DFT results

## ZB Al0.67Sc0.33N containing 2.08% calcium and 2.08% silicon (cation basis), zero stress, one Al30Sc16SiCaN48 special quasirandom structure (SQS)
r2SCAN+rVV10 results
effective number of nearest neighbors of Si: 4.0
d_mean(Si), bond length: 1.789 Å
effective number of nearest neighbors of N: 3.8
d_mean(N), bond length: 1.948 Å